[DFT-r2SCAN] GaAs (F-43m), As vacancy at the As core of the Frank partial of vacancy type, Burgers vector 1/3⟨111⟩, line along ⟨110⟩, fault plane (111), lowest core structure found, one defect per 16.0 Å of line (remark: this method missed its lab check in Si; includes the potential of a charged line, which depends on the cell; may include the metastable core's own relaxation): segregation energy to the dislocation with E_F at VBM + 0.09 eV, sign chosen so that positive means attraction = 2.93 eV, segregation energy to the dislocation with E_F at VBM + 0.85 eV, sign chosen so that positive means attraction = 2.79 eV
[dielectric-dependent r2SCAN hybrid on r2SCAN geometries] silicon (Fd-3m, No. 227), O interstitial at the vacancy-type Frank partial, Burgers vector 1/3⟨111⟩, line along ⟨110⟩, fault plane (111), core structure: 5/7 ring, with every atom fourfold, one defect per 15.4 Å of line (remark: the same calculation in r2SCAN missed its lab check): dislocation binding energy of the defect with charge 0, positive if attractive = 1.45 eV
[dielectric-dependent r2SCAN hybrid on r2SCAN geometries] aluminum nitride (P63mc, No. 186), substitutional Ge on the Al site at a pure-edge threading dislocation (b = a), Burgers vector 1/3⟨11-20⟩, line along [0001], glide plane (1-100), core structure: 4 ring, one defect per 10.0 Å of line (remark: the same calculation in r2SCAN missed its lab check in Si; the clean core has a lower form, which was corrected for; the core shifts or is rebuilt, so it depends on the defects' spacing): dislocation binding energy with the Fermi level at the middle of the band gap, positive if attractive, defect charge +1 in the bulk and -1 at the dislocation core = 0.91 eV
[HSE06 on r2SCAN geometries] silicon carbide (F-43m, No. 216), oxygen interstitial at the Si-core Lomer edge dislocation, Burgers vector 1/2⟨110⟩, line along ⟨110⟩, glide plane (001), core structure: 5/7 ring, one defect per 12.3 Å of line (remark: the same calculation in r2SCAN missed its lab check in Si; the crystal between the cell's cores is strongly sheared): segregation energy to the dislocation with E_F at VBM + 0.34 eV, sign chosen so that positive means attraction = 4.41 eV, segregation energy to the dislocation with E_F at VBM + 2.18 eV, sign chosen so that positive means attraction = 4.41 eV
[dielectric-dependent r2SCAN hybrid on r2SCAN geometries] InP (F-43m), Be on In's site at the In core of the Lomer edge dislocation, Burgers vector 1/2⟨110⟩, line along ⟨110⟩, glide plane (001), core structure: 5/7 ring, one defect per 16.7 Å of line (remark: the same calculation in r2SCAN missed its lab check in Si; includes the potential of a charged line, which depends on the cell; the crystal between the cell's cores is strongly sheared): dislocation binding energy with the Fermi level at the middle of the band gap, positive if attractive, defect charge -1 in the bulk and +1 at the dislocation core = 0.73 eV
[dielectric-dependent r2SCAN hybrid on r2SCAN geometries] zinc telluride (F-43m, No. 216), Cl substituting for Te at the Te core of a 30° Shockley partial, b = 1/6⟨112⟩, ξ ∥ ⟨110⟩, slip plane (111), lowest-energy core configuration found, one defect every 17.3 Å along the line (remark: the same calculation in r2SCAN missed its lab check in Si; includes the potential of a charged line, which depends on the cell): dislocation binding energy of the defect with charge +1, positive if attractive = 1.38 eV
[HSE06 on r2SCAN geometries] AlAs (F-43m), Mn on Al's site at the Al core of the 30° Shockley partial, Burgers vector 1/6⟨112⟩, line along ⟨110⟩, glide plane (111), core structure: glide set, with its core atoms paired along the line, one defect per 16.1 Å of line (remark: the same calculation in r2SCAN missed its lab check in Si; includes the potential of a charged line, which depends on the cell): segregation energy to the dislocation with E_F at VBM + 0.86 eV, sign chosen so that positive means attraction = 0.99 eV, segregation energy to the dislocation with E_F at VBM + 1.83 eV, sign chosen so that positive means attraction = 0.07 eV
[HSE06 on r2SCAN geometries] GaSb (F-43m), Si on Sb's site at the Ga core of the 90° Shockley partial, Burgers vector 1/6⟨112⟩, line along ⟨110⟩, glide plane (111), core structure: glide set, with the double-period reconstruction, one defect per 17.3 Å of line (remark: the same calculation in r2SCAN missed its lab check in Si; only the best place tried, as it's hardly bound or is repelled; includes the potential of a charged line, which depends on the cell; an electronic state is unsure): dislocation binding energy of the defect with charge -1, positive if attractive = -0.24 eV
[HSE06 on r2SCAN geometries] carbon (Fd-3m, No. 227), H interstitial at the 90° Shockley partial dislocation, Burgers vector 1/6⟨112⟩, line along ⟨110⟩, glide plane (111), core structure: glide set, with the double-period reconstruction, one defect per 10.1 Å of line (remark: the same calculation in r2SCAN missed its lab check in Si): dislocation binding energy of the defect with charge 0, positive if attractive = 2.93 eV, dislocation binding energy of the defect with charge +1, positive if attractive = 2.32 eV, dislocation binding energy of the defect with charge -1, positive if attractive = 3.48 eV
[DFT-r2SCAN] germanium (Fd-3m, No. 227), interstitial Cl at the perfect screw dislocation, Burgers vector 1/2⟨110⟩, line along ⟨110⟩, core structure: glide set, reconstructed with a double period, one defect per 16.1 Å of line (remark: this method missed its lab check in Si; the clean core has a lower form, which was corrected for; the clean dislocation would itself be charged): dislocation binding energy of the defect with charge +1, positive if attractive = 2.50 eV
[DFT-r2SCAN] zinc sulphide (F-43m, No. 216), Cl_S at the Zn core of the 30° Shockley partial dislocation, Burgers vector 1/6⟨112⟩, line along ⟨110⟩, glide plane (111), core structure: glide set, unreconstructed, one defect per 15.2 Å of line (remark: this method missed its lab check in Si; includes the potential of a charged line, which depends on the cell): segregation energy to the dislocation with E_F at VBM + 0.99 eV, sign chosen so that positive means attraction = -0.27 eV, segregation energy to the dislocation with E_F at VBM + 1.88 eV, sign chosen so that positive means attraction = 0.57 eV